{"compound": "Mg2ZnO3", "space_group": "P-3m1", "system": "+3% uniaxial strain along [0001]", "method": "GW (G0W0 from PBE)", "calculated minimum direct band gap [eV]": 4.646}
{"compound": "cubic perovskite cesium cadmium fluoride", "space_group": "Pm-3m", "system": "[110] axis strained uniaxially by +2%", "method": "PET-MAD-S 1.6+D3(BJ) (machine-learned potential)", "cell volume per atom [Å^3/atom]": 17.8}